Formula, Space group, Functional, Electronic permittivity, Refractive index, Birefringence, Reflectance below the gap, Electronic polarisability [Å³ per formula unit]
Cu4Ge3SiO12, Pmm2, HSE06, 3.37, 1.84, 0.141, 0.087, 24.4